First-principles data

## NiP4Si3 (I-42m, no. 121)
DFT-r2SCAN results
electrons per atom (filled shells, Ni 3d): 8.9
band centre from the valence band top (filled shells, Ni 3d): -2.04 eV
electrons per atom (filled shells, Si 3p): 2.5
electrons per atom (filled shells, P 3p): 3.7
band centre from the valence band top (filled shells, P 3p): -4.89 eV

## SrPdIn2 (Cmcm)
DFT-r2SCAN results
electrons per atom (filled shells, Pd 4d): 9.4
band centre from the Fermi level (filled shells, Pd 4d): -3.17 eV
electrons per atom (filled shells, In 5s): 1.3
band centre from the Fermi level (filled shells, In 5s): -5.60 eV
electrons per atom (filled shells, In 5p): 2.3
band centre from the Fermi level (filled shells, In 5p): -2.48 eV

## Ba2Pd3Sn (R-3m)
DFT-r2SCAN results
electrons per atom (filled shells, Sn 5p): 3.4
band centre from the Fermi level (filled shells, Sn 5p): -2.53 eV

## Br2HgO2Pb2 (C2/m, no. 12)
r2SCAN+rVV10 results
electrons per atom (filled shells, O 2p): 5.0
band centre from the valence band top (filled shells, O 2p): -3.00 eV
electrons per atom (filled shells, Br 4p): 5.5
band centre from the valence band top (filled shells, Br 4p): -1.87 eV

## ordered MgSe0.75S0.25 (Pmn2_1, no. 31)
r2SCAN+rVV10 results
electrons per atom (filled shells, Se 4p): 5.4
band centre from the valence band top (filled shells, Se 4p): -1.28 eV
electrons per atom (filled shells, S 3p): 5.5
band centre from the valence band top (filled shells, S 3p): -1.80 eV

## CdC5ONH5Cl2 (C2/c, no. 15)
r2SCAN+rVV10 results
electrons per atom (filled shells, C 2p): 2.7
band centre from the valence band top (filled shells, C 2p): -5.03 eV
electrons per atom (filled shells, O 2p): 4.8
band centre from the valence band top (filled shells, O 2p): -3.43 eV
electrons per atom (filled shells, Cl 3p): 5.7
band centre from the valence band top (filled shells, Cl 3p): -1.71 eV

## Bi3CuO6 (P2_1, no. 4)
r2SCAN+U results
electrons per atom (filled shells, Bi 6s): 1.7
band centre from the valence band top (filled shells, Bi 6s): -8.86 eV
electrons per atom (filled shells, Bi 6p): 1.3
band centre from the valence band top (filled shells, Bi 6p): -4.36 eV
electrons per atom (filled shells, Cu 3d): 9.3
band centre from the valence band top (filled shells, Cu 3d): -4.21 eV

## AuBi2Se (R-3m, no. 166)
r2SCAN+rVV10 results
electrons per atom (filled shells, Au 5d): 9.6
band centre from the Fermi level (filled shells, Au 5d): -5.04 eV
electrons per atom (filled shells, Bi 6s): 1.9
band centre from the Fermi level (filled shells, Bi 6s): -10.98 eV
electrons per atom (filled shells, Bi 6p): 2.9
band centre from the Fermi level (filled shells, Bi 6p): -3.43 eV

## YNb2Ru5B2 (Cmmm)
DFT-r2SCAN results
electrons per atom (filled shells, Y 4d): 2.1
band centre from the Fermi level (filled shells, Y 4d): -2.46 eV
electrons per atom (filled shells, Nb 4d): 3.9
band centre from the Fermi level (filled shells, Nb 4d): -2.85 eV
electrons per atom (filled shells, Ru 4d): 7.2
band centre from the Fermi level (filled shells, Ru 4d): -2.71 eV

## Pt2ZnAl2 (P4/mbm)
DFT-r2SCAN results
electrons per atom (filled shells, Pt 5d): 9.1
band centre from the Fermi level (filled shells, Pt 5d): -4.51 eV
electrons per atom (filled shells, Zn 3d): 10
band centre from the Fermi level (filled shells, Zn 3d): -7.94 eV
electrons per atom (filled shells, Al 3p): 2.4
band centre from the Fermi level (filled shells, Al 3p): -4.88 eV

## Cl6CrNp (C2/m, no. 12)
r2SCAN+U+rVV10 results
electrons per atom (filled shells, Cr 3d): 4.4
band centre from the valence band top (filled shells, Cr 3d): -3.80 eV
electrons per atom (filled shells, Np 6d): 1.7
electrons per atom (filled shells, Np 5f): 4.2
band centre from the valence band top (filled shells, Np 5f): -0.52 eV
electrons per atom (filled shells, Cl 3p): 5.4

## PTe5Zr4 (C2/m, no. 12)
r2SCAN+rVV10 results
electrons per atom (filled shells, Te 5p): 4.4
band centre from the Fermi level (filled shells, Te 5p): -2.78 eV

## Y2IrPtC (P4/mmm)
DFT-r2SCAN results
electrons per atom (filled shells, Y 4d): 2.0
band centre from the Fermi level (filled shells, Y 4d): -2.97 eV
electrons per atom (filled shells, Ir 5d): 7.5
band centre from the Fermi level (filled shells, Ir 5d): -3.27 eV
electrons per atom (filled shells, Pt 5d): 9.1
band centre from the Fermi level (filled shells, Pt 5d): -2.82 eV

## ordered Mg0.5Hg0.5S (Pna2_1, no. 33)
DFT-r2SCAN results
electrons per atom (filled shells, Hg 5d): 10
band centre from the valence band top (filled shells, Hg 5d): -5.83 eV
electrons per atom (filled shells, S 3p): 5.3
band centre from the valence band top (filled shells, S 3p): -1.87 eV

## TeY5 (Cm, no. 8)
DFT-r2SCAN results
electrons per atom (filled shells, Y 4d): 2.1
band centre from the Fermi level (filled shells, Y 4d): -1.09 eV
electrons per atom (filled shells, Te 5s): 1.6
band centre from the Fermi level (filled shells, Te 5s): -12.44 eV
electrons per atom (filled shells, Te 5p): 4.4
band centre from the Fermi level (filled shells, Te 5p): -4.24 eV

## KSc(SeO3)2 (P63mc)
DFT-r2SCAN results
electrons per atom (filled shells, K 3p): 6.0
band centre from the valence band top (filled shells, K 3p): -11.58 eV
electrons per atom (filled shells, Sc 3d): 1.2
band centre from the valence band top (filled shells, Sc 3d): -3.22 eV
electrons per atom (filled shells, Se 4p): 2.1
band centre from the valence band top (filled shells, Se 4p): -4.73 eV

## HfIrNiSn (F-43m, no. 216)
DFT-r2SCAN results
electrons per atom (filled shells, Sn 5s): 1.3
band centre from the Fermi level (filled shells, Sn 5s): -9.15 eV
electrons per atom (filled shells, Sn 5p): 3.0
band centre from the Fermi level (filled shells, Sn 5p): -4.53 eV

## Co2GeZr2 (C2/c, no. 15)
DFT-r2SCAN results
electrons per atom (filled shells, Ge 4p): 3.2
band centre from the Fermi level (filled shells, Ge 4p): -3.68 eV

## CuClF (Pmmn)
r2SCAN+U+rVV10 results
electrons per atom (filled shells, Cu 3d): 9.2
band centre from the valence band top (filled shells, Cu 3d): -3.07 eV
electrons per atom (filled shells, Cl 3p): 5.4
band centre from the valence band top (filled shells, Cl 3p): -1.75 eV
electrons per atom (filled shells, F 2p): 5.7
band centre from the valence band top (filled shells, F 2p): -3.91 eV

## AlC2SeZr4 (P-6m2, no. 187)
DFT-r2SCAN results
electrons per atom (filled shells, Zr 4d): 2.9
band centre from the Fermi level (filled shells, Zr 4d): -2.79 eV
electrons per atom (filled shells, Al 3p): 2.2
band centre from the Fermi level (filled shells, Al 3p): -1.81 eV
electrons per atom (filled shells, C 2p): 3.3
band centre from the Fermi level (filled shells, C 2p): -3.25 eV

## Ce2PbRu2 (Cmmm, no. 65)
DFT-r2SCAN results
electrons per atom (filled shells, Ce 5d): 2.4
band centre from the Fermi level (filled shells, Ce 5d): -2.48 eV
electrons per atom (filled shells, Ce 4f): 1.1
band centre from the Fermi level (filled shells, Ce 4f): -1.20 eV
electrons per atom (filled shells, Ru 4d): 7.3
band centre from the Fermi level (filled shells, Ru 4d): -2.28 eV

## AuBa2PtZn6 (Fm-3m, no. 225)
DFT-r2SCAN results
electrons per atom (filled shells, Ba 5p): 6.0
band centre from the Fermi level (filled shells, Ba 5p): -14.42 eV
electrons per atom (filled shells, Pt 5d): 9.4
band centre from the Fermi level (filled shells, Pt 5d): -3.93 eV
electrons per atom (filled shells, Au 5d): 9.7
band centre from the Fermi level (filled shells, Au 5d): -5.59 eV

## C8H6N2O2 (P-1)
r2SCAN+rVV10 results
electrons per atom (filled shells, C 2p): 2.5
band centre from the valence band top (filled shells, C 2p): -5.32 eV
electrons per atom (filled shells, H 1s): 0.6
band centre from the valence band top (filled shells, H 1s): -6.90 eV
electrons per atom (filled shells, O 2p): 4.4
band centre from the valence band top (filled shells, O 2p): -4.31 eV

## Pd7ZnAs2 (I4/mmm)
DFT-r2SCAN results
electrons per atom (filled shells, As 4p): 3.5
band centre from the Fermi level (filled shells, As 4p): -4.96 eV

## Ga3Mg2Tc (R-3m, no. 166)
DFT-r2SCAN results
electrons per atom (filled shells, Tc 4d): 6.5
band centre from the Fermi level (filled shells, Tc 4d): -2.19 eV
electrons per atom (filled shells, Ga 4s): 1.2
band centre from the Fermi level (filled shells, Ga 4s): -6.97 eV
electrons per atom (filled shells, Ga 4p): 2.6
band centre from the Fermi level (filled shells, Ga 4p): -3.90 eV

## SrTh(CN2)3 (R3)
DFT-r2SCAN results
electrons per atom (filled shells, Th 6d): 1.6
band centre from the valence band top (filled shells, Th 6d): -3.93 eV
electrons per atom (filled shells, Th 5f): 0.6
band centre from the valence band top (filled shells, Th 5f): -2.17 eV
electrons per atom (filled shells, C 2p): 1.9
band centre from the valence band top (filled shells, C 2p): -4.31 eV

## Sm3FeAlS7 (P63)
DFT-r2SCAN results
electrons per atom (filled shells, Sm 5d): 1.8
electrons per atom (filled shells, Fe 3d): 6.4
band centre from the valence band top (filled shells, Fe 3d): -3.24 eV
electrons per atom (filled shells, Al 3p): 1.6
electrons per atom (filled shells, S 3p): 4.8
band centre from the valence band top (filled shells, S 3p): -3.23 eV

## GaTaO4 (gallium tantalate) (Pnc2, no. 30)
DFT-r2SCAN results
electrons per atom (filled shells, O 2p): 4.9
band centre from the valence band top (filled shells, O 2p): -2.59 eV

## AgAu6Cu2 (C2/m, no. 12)
DFT-r2SCAN results
electrons per atom (filled shells, Cu 3d): 9.8
band centre from the Fermi level (filled shells, Cu 3d): -2.33 eV
electrons per atom (filled shells, Ag 4d): 9.9
band centre from the Fermi level (filled shells, Ag 4d): -4.76 eV
electrons per atom (filled shells, Au 5d): 9.8
band centre from the Fermi level (filled shells, Au 5d): -4.50 eV

## RbSO4F (P-1)
DFT-r2SCAN results
electrons per atom (filled shells, Rb 4p): 6.0
band centre from the valence band top (filled shells, Rb 4p): -7.94 eV
electrons per atom (filled shells, S 3p): 1.3
band centre from the valence band top (filled shells, S 3p): -5.68 eV
electrons per atom (filled shells, O 2p): 4.7
band centre from the valence band top (filled shells, O 2p): -2.79 eV

## In2Sn9Sr3 (Immm, no. 71)
DFT-r2SCAN results
electrons per atom (filled shells, In 5s): 1.4
band centre from the Fermi level (filled shells, In 5s): -4.88 eV
electrons per atom (filled shells, In 5p): 2.0
band centre from the Fermi level (filled shells, In 5p): -3.67 eV
electrons per atom (filled shells, Sn 5s): 1.6
band centre from the Fermi level (filled shells, Sn 5s): -7.00 eV

## Ti2Mo13 (P-1)
DFT-r2SCAN results
electrons per atom (filled shells, Ti 3d): 2.8
band centre from the Fermi level (filled shells, Ti 3d): -1.81 eV
electrons per atom (filled shells, Mo 4d): 5.2
band centre from the Fermi level (filled shells, Mo 4d): -2.63 eV